Computed values

[PBEsol] Sc1 Zn3 Zr2 in P4/mmm: cell volume per atom = 17.8 Å³/atom
[PBEsol] Br5 Ca4 P1 in C2/m: cell volume per atom = 29.7 Å³/atom